Within LAK on r²SCAN geometries, an O atom (bonded to 1 Ga and 2 Zn; 2.56 Å from the defect) at interstitial H (charge -1; as H on metal; nearest metals Ga at 1.6 Å, Zn at 1.8 Å, Zn at 2.5 Å, Ga at 2.6 Å and Zn at 2.7 Å) in non-crystalline InGaZnO4 formed by cooling at 3 kelvin per picosecond (remark: such values missed their lab check; a learned potential made the glass; usually not the lowest form at this charge; the sign means little, as η is near 1) is found to have a quadrupole coupling C_Q of ¹⁷O of 3.19 MHz.
Ca substituting for In at the (111) coherent twin boundary in indium monophosphide [F-43m] (a rotation twin, charge -1) was studied in r²SCAN (VASP) (remark: not checked against measurements; uncertain by about 0.005 eV from the potential step across the fault), where its segregation energy (on the site nearest the fault plane, negative if bound, from the side of the polar fault on which the guest's energy is lower) equals -0.034 eV.
The reaction HBr(g) → HBr(surface, split or whole) on structurally rearranged, initially clean (001) face of monoclinic HfO2 that has adsorbed 2.8 HBr molecules per square nanometer (1.05 nm² cell) was studied in rev-vdW-DF2//r²SCAN+rVV10 (remark: not checked against measurements), where its mean reaction energy (from zero up to this coverage) equals -1.88 eV and its mean reaction energy (from 0.9 per nm² up to this coverage) equals -1.50 eV.
Within r²SCAN with HSE06 band edges, a H-for-O substitution in red copper oxide [Pn-3m] (remark: this method missed its lab check) is found to have a highest stable charge of 1 e and a lowest stable charge of -1 e.
Within GGA-PBEsol, the Ta vacancy in theta-tantalum(III) nitride (remark: not checked against measurements) is found to have a lowest principal value of the elastic dipole (positive if it expands the crystal) of -21.9 eV, a middle principal value of the elastic dipole (positive if it expands the crystal) of -2.9 eV and a highest principal value of the elastic dipole (positive if it expands the crystal) of -2.9 eV.
EtSH adsorbed on amorphous SiO2 with 4.1 Si-CH3 per nm² (coverage 0.69 per nm², intact) was studied in r²SCAN+rVV10 (remark: one small patch, and a learned potential made the glass), where its net Bader charge on the adsorbate equals 0.03 e and its vacuum level shift on adsorption equals 0.16 eV.
the dissociation of NHBr2 into NHBr and Br in the gas phase was studied in B2GP-PLYP-D3(BJ)//ωB97X-D3(BJ) (remark: not checked against measurements), where its bond dissociation energy at 0 K equals 1.60 eV.
The reaction Ru(dmbd)(CO)3 → C9H9O3Ru* + H* (by C-H scission; Ru(dmbd)(CO)3 = tricarbonyl(2,3-dimethylbutadiene)ruthenium) on native cobalt oxide, modelled as wurtzite CoO(0001) with 5.7 bridging OH/nm² (1.40 nm² cell, gas at 10 Pa) was studied in transition-state theory on r²SCAN+rVV10 (remark: this method missed its lab check on sticking probabilities; a by-product's leaving isn't counted; a lower path may exist; the product can fall back, so it assumes a further step that takes 1 s; with estimated vibrations), where its log10 of the net rate per site in s⁻¹, ignoring competing reactions (150 °C) equals -13.5, its log10 of the net rate per site in s⁻¹, ignoring competing reactions (250 °C) equals -13.8, its log10 of the net rate per site in s⁻¹, ignoring competing reactions (350 °C) equals -14.0 and its log10 of the net rate per site in s⁻¹, ignoring competing reactions (450 °C) equals -14.1.
Within GGA-PBEsol, the (11-20) 180° domain wall in wurtzite AgI (the armchair inversion boundary, at +3% biaxial strain across the polar axis) (remark: not checked against measurements) is found to have a wall energy of 33.4 mJ/m², a barrier for the whole wall to move one step of 31.0 mJ/m² and a change in polarization across the wall of 39.2 μC/cm².
Within r2SCAN meta-GGA, a Ga atom (neighbours O at 1.83, 1.85, 1.86 and 1.87 Å; nearest metal Ga at 2.99 Å) in amorphous indium gallium zinc oxide with an atomic ratio of In:Ga:Zn = 1:1:4 (defect-free, quenched sample 3) (remark: not checked against measurements; a learned potential made the glass) is found to have an initial-state Ga 1s binding-energy shift (relative to its element's mean in the defect-free film) of -0.06 eV.
SiClF* → SiF* + Cl* on C49 TiSi2(021) (Si-terminated, a < c < b setting) was studied in harmonic transition-state theory on optB88-vdW//rev-vdW-DF2 (remark: the same calculation in rev-vdW-DF2 missed its lab check on barriers), where its log10 of the forward rate constant in s⁻¹ (200 °C) equals 6.6, its log10 of the forward rate constant in s⁻¹ (300 °C) equals 7.6, its log10 of the forward rate constant in s⁻¹ (400 °C) equals 8.3 and its log10 of the backward rate constant in s⁻¹ (300 °C, per site at unit coverages) equals 3.6.
Zn on Mg's site in MgO [Fm-3m] (neutral, 1e20 defects/cm³, 300 K, relaxation-time approximation) was studied in PBEsol (partly with r²SCAN force constants) + T-matrix and Boltzmann transport (remark: the same calculation in r2SCAN missed its lab check), where its phonon frequency (below which 50% of the heat is carried) equals 6.7 THz and its phonon mean free path (below which 50% of the heat is carried) equals 27 nm.
O2_ads → 2 O_ads on Ru(0001) (preadsorbed Cp, 1.9 nm⁻²) (1.59 nm² cell) was studied in rev-vdW-DF2 (remark: this method missed its lab check on clean surfaces' barriers; any barrier to entering the layer is left out; the saddle is mainly another motion than the bond's breaking), where its energy of the transition state relative to the gas-phase reactant equals -2.20 eV.
the gas-phase reaction SnH3(NHMe) → SnH3 + NHMe was studied in PBE0-D3(BJ) (remark: not checked against measurements), where its bond dissociation enthalpy at 298 K equals 262.9 kJ/mol and its reaction entropy at 298 K and 1 bar equals 156 J/(mol K).
Within HSE06 hybrid DFT, a Ru-for-B substitution in cubic boron monophosphide is found to have an emission width at 300 K (hole capture at charge 0) of 0.34 eV.
Within PBEsol ΔSCF on r²SCAN+rVV10 geometries, a Ru atom (in C8H8O2Ru; bonded to 6 C, and to 3 Cu of the surface) of reacted tricarbonyl(1,3-cyclohexadiene)ruthenium (split into C8H8O2Ru (on Cu) and CO (on Cu)) on clean (111) surface of copper (coverage 1.14 per nm²) (remark: not checked against measurements; other products may be lower; less sure for a transition metal in a compound) is found to have a core-level Ru 3d5/2 binding-energy shift (relative to Ru bonded to 7 C in gaseous Ru(chd)(CO)3, after adding the adsorbate-free surface's work function) of -1.92 eV.
Within r²SCAN+rVV10, a Si atom (in C3H9Si; bonded to 3 C, and to Si of the surface) of the adsorbed product of the step Si-H* + SiMe3(NMe2) → Si-SiMe3* + HNMe2 on H-capped Si(111) with H bonded 1:1 to the top-layer Si atoms (coverage 0.87 per nm²) (remark: the product may have lower forms) is found to have a bond length Si-C of 1.87 Å, a bond length Si-Si (to the surface) of 2.39 Å and a height above the adsorbate-free surface's top heavy atom of 2.5 Å.
Within PBEsol (partly with r²SCAN force constants) + T-matrix, a Se-for-C substitution in β-carborundum (charge +1, 1 unpaired electron) (remark: not checked against measurements; the defect's scattering is probably a little low; a weak resonance can come from the cell's size; leaves out scattering by the defect's spin or reorientation) is found to have a resonant phonon-scattering frequency of 4.8 THz.
Within optB88-vdW//rev-vdW-DF2, the reaction Ir(cyclo[C(CHCH3)CHCHCHCH])(chd)* → Ir(chd)* + cyclo[C(CHCH3)CHCHCHCH]* on Ir(211) (chd: 1,3-cyclohexadiene) (remark: this method puts whole depositions too far uphill) is found to have a reaction energy (each species adsorbed separately) of -0.63 eV.
Within r²SCAN+rVV10, one W atom on free-standing monolayer 1H-WS2 with two neighbouring empty S columns (where it lands) is found to have a Bader charge of W of 0.35 e, a Hirshfeld moment of W of 0.00 μB, a net spin moment of 0 μB, a shortest W-W distance of 2.45 Å and a shortest W-S distance of 2.55 Å.
Within CCSD(T)//ωB97X-D3(BJ), the gas-phase dissociative ionization e⁻ + AlHEt2 → AlHEt + C2H5⁺ + 2 e⁻ (remark: not checked against measurements) is found to have a thermochemical threshold energy at 0 K of 11.36 eV.
Ag4 cluster on W(110) (lowest form found, unreacted with the surface) was studied in r²SCAN+rVV10 (remark: this method missed its lab check), where its binding energy per atom against isolated adatoms (positive if bound) equals 0.10 eV, its energy to detach one atom as an isolated adatom equals 0.17 eV, its energy per atom relative to the bulk metal equals -0.10 eV, its binding energy per atom against free atoms (positive if bound) equals 3.27 eV and its energy to split into adsorbed clusters of 2 and 2 atoms equals 0.22 eV.
Within r2SCAN meta-GGA, Ti hopping between interstitial positions in tungsten mononitride [Pm-3m] is found to have a Bader charge of Ti (in the lowest state) of 1.81 e, a magnetic moment of Ti (in the lowest state) of 0.0 μB, a relaxation volume (in the lowest state) of 7.8 Å³ and a shortest Ti-N distance (in the lowest state) of 2.07 Å.
the gas-phase reaction ZnCl(NMe2) → Zn(NMe2) + Cl was studied in a collision-limit estimate on ωB97M(2)//PBE0-D3(BJ) (remark: not checked against measurements), where its log10 of an upper bound on the high-pressure rate constant in s⁻¹ (200 °C) equals -32.4, its log10 of an upper bound on the high-pressure rate constant in s⁻¹ (300 °C) equals -23.7 and its log10 of an upper bound on the high-pressure rate constant in s⁻¹ (400 °C) equals -17.6.